Simulation summary

Calculations on N_i at the Σ5 (210)[001] STGB of CsCl-type NiAl (one solute atom per 0.73 nm²) with r²SCAN (remark: not checked against measurements) yield a ΔE_seg for the preferred segregation site, vs an interstitial site in bulk NiAl (<0 = bound) of -1.76 eV.